Simulation summary

Crystal	Space group	System	Method	Remark	Result
tetragonal Cr₈Ru	I4/mmm	-	DFT-PBEsol	-	a-axis lattice constant 8.526 Å; unit cell dimension c 2.838 Å; mass density 8.325 g/cm^3; mean nearest-neighbour distance 2.408 Å; shortest interatomic distance 2.343 Å
tetragonal SrMn₂C₂	I4/mmm	-	DFT-r2SCAN	-	DOS within ~0.2 eV of EF 0.350 states/eV per atom; spin polarization around the Fermi energy -44.63 %; maximum spin magnetic moment on a single atom 2.173 μ_B
monoclinic ZrPt₂S₆	C2/m	2D sheet, 1-layer slab	rVV10	-	cleaving energy 0.43 J/m2
A15 Nb₃Ge	-	point defect Sb_Nb, 1 of 24 replaced	DFT (LDA)	doubtful: it includes the strain energy of another functional's geometry	substitution energy 0.25 eV
tetragonal MgLa₂Zn₃In₄	P4̄m2	point defect Zn_In⁰ (site 1 of 3), 30-site supercell	DFT-PBEsol	-	DOS within ~0.4 eV of EF 0.376 states/eV per atom
ScCu₄P₂	-	thin (112̄0)-oriented layer, thickness: approx. 8 Å, indexing: ordered cell, substitution: Ag for outermost Cu	DFT-PBEsol	-	electron work function 4.60 eV
(101̄0)-oriented D019 Fe₃Ge surface	-	8.8-Å-thick slab	DFT-r2SCAN	-	electron work function 4.67 eV
cubic CaCu₃Ir₄O₁₂	Im3̄	-	r2SCAN+rVV10	-	DOS within ~0.4 eV of EF 0.649 states/eV per atom
(100)-oriented orthorhombic AgAlS₂ surface	Pna2₁	6.6-Å-thick slab	DFT (LDA)	-	E_vac − E_VBM 5.87 eV
monoclinic K₃LaF₆	C2/m	point defect Ti_La, 1 of 4 replaced	DFT-r2SCAN	-	cell spin magnetic moment 1 μ_B; maximum spin magnetic moment on a single atom 0.767 μ_B
monoclinic ordered In₀.₅Ga₀.₅S	P2₁/m	-	HISS	-	theoretical lowest direct bandgap 2.228 eV
orthorhombic ScOCl	Pmmn	2D sheet, 3 monolayers	rVV10	-	cleaving energy 0.26 J/m2
rhombohedral Ti₄Pt₃	R3̄	point defect Hᵢ⁰, 28-site supercell	DFT-r2SCAN	-	DOS within ~0.4 eV of EF 0.958 states/eV per atom
(112̄0)-oriented rhombohedral Pb₄SSe₂Te surface	R3m	10.8-Å-thick slab	DFT-HSE06	-	mean nearest-neighbour distance 2.802 Å; film thickness measured between the outermost atomic centers 9.176 Å; shortest interatomic distance 2.587 Å
tetragonal Zn₄CdIn₃Ga₄	I4mm	-	DFT-PBEsol	doubtful	enthalpy of mixing ΔH_mix from the P4/nmm end members ZnInGa and ZnCdGa 2.039 meV per atom
trigonal Y₆GaSb₂	P31m	point defect v_Sb⁰, 27 atoms per supercell, pure elements as reference	TM	doubtful: it includes the strain energy of another functional's geometry	E_f 4.05 eV